Computed values

vdW-DF-cx predicts that the (100) tetragonal HfCuGe2 surface (space group #129) (7.5-Å-thick slab) (remark: doubtful: it includes the strain energy of another functional's geometry) has a surface energy of 2.03 J/m².
HISS predicts that the (010) surface of CaO2 (space group C2/c) (5.3 Å film) (remark: doubtful: it includes the strain energy of another functional's geometry) has a surface energy of 1.49 J/m².
N12 gives the (11-20) rhombohedral RaWF6 surface (space group #166) (3.8-Å-thick slab) (remark: doubtful: it includes the strain energy of another functional's geometry) a surface energy of 0.15 J/m².
GGA-PBEsol predicts that the (110) tetragonal Al2AsBi surface (space group #122) (8.5-Å-thick slab) has a surface energy of 0.59 J/m².
GGA-PBEsol gives the (10-10) hexagonal AuZn5 surface (space group #189) (4.1-Å-thick slab) a surface energy of 1.12 J/m².
PET-OMat-S (machine-learned potential) gives the (110) tetragonal Sc2RuNi surface (space group #123) (9.0-Å-thick slab) a surface energy of 1.60 J/m².
r²SCAN gives the (001) surface of Zr2InN (space group Cmcm) (6.9 Å film) a surface energy of 1.31 J/m².
HSE06 predicts that the (0001) hexagonal Ag3ZnIn3 surface (space group #194) (6.7-Å-thick slab) (remark: doubtful: it includes the strain energy of another functional's geometry) has a surface energy of 0.72 J/m².
HSE06 predicts that the (11-20) trigonal InSnBi surface (space group #156) (6.8-Å-thick slab) (remark: doubtful: it includes the strain energy of another functional's geometry) has a surface energy of 0.25 J/m².
MEAM (force field) predicts that the (100) surface of Pt5Cu (space group C2/m) (11.6 Å film) has a surface energy of 2.17 J/m².
r²SCAN gives the (010) monoclinic RaCoN3 surface (space group #12) (8.9-Å-thick slab) a surface energy of 0.46 J/m².
MACE-MPA-0+D3(BJ) (machine-learned potential) gives the (100) orthorhombic SrO3 surface (space group #41) (11.7-Å-thick slab) a surface energy of 0.58 J/m².
HISS gives the (010) surface of ZrNbNiP (space group P21/m) (7.1 Å film) (remark: doubtful: it includes the strain energy of another functional's geometry) a surface energy of 2.57 J/m².
LDA predicts that the (010) monoclinic SnSi6C surface (space group #8) (7.3-Å-thick slab) (remark: doubtful: it includes the strain energy of another functional's geometry) has a surface energy of 1.18 J/m².
GGA-PBEsol gives the (11-20) rhombohedral B2PSb surface (space group #160) (6.9-Å-thick slab) a surface energy of 1.25 J/m².
GGA-PBEsol gives the (100) surface of Pd6CuAs (space group I4/mmm) (4.0 Å film) a surface energy of 1.52 J/m².
LDA predicts that the (100) surface of PtPd5 (space group C2/m) (9.0 Å film) (remark: doubtful: it includes the strain energy of another functional's geometry) has a surface energy of 2.07 J/m².
r²SCAN gives the (110) tetragonal FeCo5 surface (space group #123) (5.2-Å-thick slab) (remark: doubtful: it includes the strain energy of another functional's geometry) a surface energy of 2.46 J/m².
vdW-DF2 gives the (10-10) surface of Mn3Rh2Pt (space group P-3m1) (3.7 Å film) (remark: doubtful: it includes the strain energy of another functional's geometry) a surface energy of 1.67 J/m².
r2SCAN+SOC gives the (110) tetragonal La3Zn2Al surface (space group #123) (7.8-Å-thick slab) a surface energy of 0.85 J/m².
WC predicts that the (101) surface of bct Sn (space group I4/mmm) (15.4 Å film) (remark: doubtful: it includes the strain energy of another functional's geometry) has a surface energy of 0.47 J/m². In the lab, Sn (I41/amd) shows a mean surface energy of 0.673 J/m² (at melting point, in vacuum, zero creep).
r²SCAN predicts that the (010) orthorhombic Pt2GeBi surface (space group #57) (10.9-Å-thick slab) has a surface energy of 0.73 J/m².
PET-OMat-S (machine-learned potential) gives the (11-20) hexagonal SrRhAs surface (space group #194) (6.2-Å-thick slab) a surface energy of 0.87 J/m².
GGA-PBEsol predicts that the (110) tetragonal HfPd2Ag surface (space group #123) (4.8-Å-thick slab) has a surface energy of 1.48 J/m².